formula, symmetry, system, functional, remark, result
amorphous indium zinc oxide with an atomic In:Zn ratio of 1:5, -, "O atom (bonded to 4 Zn; 2.92 Å from the defect) at interstitial H (charge -1; as a hydroxyl; nearest metals Zn at 2.4 Å, Zn at 2.4 Å, Zn at 2.7 Å, Zn at 2.7 Å and Zn at 3.0 Å)", HSE06 on r2SCAN geometries, "such values missed their lab check; a learned potential made the glass; it may ionize in a larger cell; metals trap two of the electrons, and in HSE06 such forms are almost never as stable as charge +1; includes a lasting rearrangement of the glass", ¹⁷O QCC (C_Q) -2.39 MHz
monoclinic ZrO2, -, "Ag replacing Zr, charge -2, spin 1/2, about C1 symmetry, nucleus: Ag with 4 O at 2.07 to 2.21 Å, part of the defect and with the most spin", DD-PBE0 on HSE06 geometries, -, Voronoi spin population of the atom 0.514 electrons
Dy2O3, Ia-3, "La on Dy's site, on the 8a site with 6 O neighbours at a mean 2.28 Å", DD-RSH-CAM, a further charge may be stable, highest stable charge q 0.00 e; lowest thermodynamically stable charge state -1 e
a-InGaZnO (In:Ga:Zn = 3:2:1), -, "O atom (bonded to 2 In and 2 Ga; 3.39 Å from the defect) at an O vacancy holding one H (charge +1; as H on metal; the missing O was bonded to 2 In, 1 Ga and 1 Zn; nearest metals Ga at 1.9 Å, Zn at 2.1 Å, In at 2.3 Å, In at 2.7 Å and In at 3.2 Å)", r²SCAN, "not checked against measurements; a learned potential made the glass; without the cell's charged background, about 0.2 eV higher per unit of positive charge; with the core hole its sign may differ", "initial-state O 1s core-level shift (CLS) from the mean O binding energy in the defect-free film 0.72 eV; ΔEB(O 1s, initial state) with respect to the same site in the defect-free cell 0.12 eV"
"reaction 5 Ti(N(CH3)2)4(g) + 6 Si2Cl6(g) -> Ti5Si3(s) + 9 SiCl4(g) + 20 CH3NCH2(g) + 10 H2(g), per formula unit of Ti5Si3", -, -, CCSD(T) with measured sublimation enthalpies and rev-vdW-DF2's formation energy of the solid, -, reaction enthalpy at 298 K 22.16 eV
the gas-phase dissociative ionization e⁻ + SnMe3(OSiH3) → SnMe3⁺ + SiH3O + 2 e⁻, -, -, CCSD(T)//ωB97X-D3(BJ), not checked against measurements, thermochemical threshold Eth(0 K) 10.88 eV
antipolar o-HfO2 (Pbca) with 18.8% Ho cation substitution compensated by 4.69% vacancies on the O sublattice, -, "zero pressure, one Hf26Ho6O61 SQS", r2SCAN+rVV10, a more distorted form of the stress-free antipolar phase is lower, Ho effective coordination number 6.6; mean bond distance of Ho to its bonded neighbours 2.282 Å; Hf effective coordination number 6.5; mean bond distance of Hf to its bonded neighbours 2.124 Å; O effective coordination number 3.4; mean bond distance of O to its bonded neighbours 2.143 Å
intermetallic Al3Hf, "I4/mmm, No. 139", "freestanding (001) thin film (t = 0.66 nm), D0₂₂ phase, N = 3 layers, double-sided Al termination", PBEsol on rescaled r2SCAN geometries, this method missed its lab check on elements' work functions, WF 4.32 eV
hexagonal La2O3, P-3m1, "Al on La's site next to N on O's site, charge 0, spin 1/2, on the O site with 6 La at a mean 2.73 Å, about Cs symmetry, nucleus: La with 6 O at 2.38 to 2.75 Å and 1 N at 2.70 Å, 2.7 Å from the atom with the most spin, mean of 2 alike", HSE, this charge is never the stable one; the isotropic part lacks core polarization, isotropic HFCC for lanthanum-139 -17.4 MHz; ¹³⁹La dipolar hyperfine term A_dip (A∥ = A_iso + 2A_dip) 2.93 MHz
orthorhombic Sb2Se3, "Pnma, No. 62", "Ta replacing Sb, Wyckoff 4c, CN = 5 (Se), d_avg = 2.84 Å", G0W0@r2SCAN + r2SCAN+rVV10 relaxation energies, "spin-orbit coupling matters here, and is left out; less sure for a partly filled d or f shell; not converged with the cell's size; not checked against measurements", E(+2/+1) - E_VBM 1.13 eV
tetragonal (P42/nmc) Hf0.75Zr0.25O2:Ba with Ba at a cation-site fraction of 6.25% and compensating V_O at an O-site fraction of 3.12%, -, "zero pressure, one Hf23Zr7Ba2O62 SQS", HSE, "not checked against measurements; the tetragonal cell is distorted, and is tetragonal only on average", average high-frequency dielectric constant ε∞ 4.42
(110)-oriented germanium with hydrogen surface termination outside the reaction site, -, "loss peak (mostly the Ge-H stretch of GeH bonded to three Ge; the higher in wavenumber of 2 such) in the infrared difference spectrum (after less before, reacting groups only, field normal to the surface, 20 cm-1 line width) of the step BH3(g) → BH2* + H* (at two bonded surface atoms (bare Ge and bare Ge)), cell area 1.4 nm²", r2SCAN+rVV10, not checked against measurements; the product may have lower forms, "infrared (IR) absorption intensity lost per simulation cell, as for one line of the same height 12 km/mol"